Computed values

Al3CuW4 (space group P3m1) by EAM (force field) -> minimum optical phonon frequency ω_min at the Γ point (imaginary modes negative) 20.04 1/cm